When a Zn atom (bonded to 4 O at 1.97 to 2.07 Å) in amorphous In-Zn mixed oxide with a molar In-to-Zn ratio of 1:2 (defect-free, quenched sample 3) is calculated with DFT-r2SCAN (remark: such values missed their lab check; a learned potential made the glass), the quadrupole coupling C_Q of ⁶⁷Zn is 19.8 MHz and the field-gradient asymmetry η is 0.41.
When As-site-doped AlAs (F-43m) with 6.8×10²⁰ Si atoms per cm³ (3.12% of that sublattice) (periodic array of neutral dopants, at the undoped r2SCAN lattice, no spin-orbit coupling) is calculated with TASK on r2SCAN geometries (remark: not checked against measurements), the shift on doping of the lowest level into which the valence band edge splits is -0.403 eV, the spectral weight of the lowest level into which the valence band edge splits is 16 %, the shift on doping of the second-lowest level into which the valence band edge splits is 0.184 eV and the spectral weight of the second-lowest level into which the valence band edge splits is 83 %.
When a C substitutional on O next to a Ga substitutional on Al ($\mathrm{C_{O}}$–$\mathrm{Ga_{Al}}$) in alpha-aluminum oxide (charge 0, C1 symmetry, local vibrational mode: the only one) is calculated with RPBE at r2SCAN's lattice (remark: its lab check passed, but had no case like this; may lie within the host's longitudinal optical band), the harmonic wavenumber is 909 cm-1.
We ran RPBE//r2SCAN+rVV10 on the reaction Y-O-H* + TiCl4 → Y-O-TiCl3* + HCl (next cycle's ligand exchange; following O-H* + YCp3 → O-Y(C5H5)2* + CpH and then O-Y(C5H5)2* + H2O → O-Y(C5H5)(OH)* + CpH and then O-Y(C5H5)(OH)* + H2O → O-Y(OH)2* + CpH; the grafted Y is bonded to three O and one OH of the surface) on α-cristobalite SiO2(101) with 4.9 single silanols per nm² (1.63 nm² cell) (remark: r2SCAN+rVV10 missed its lab check on barriers; a surface group had already gained or lost an atom, unlike in the equation; the starting fragment isn't quite the equation's) and found that its activation barrier (from the adsorbed state) is 0.54 eV, its transition-state energy (relative to the separated reactants) is -0.26 eV, its reverse barrier (from the adsorbed products) is 0.27 eV and its overall barrier (largest rise from any state to a later one, desorption included) is 0.54 eV.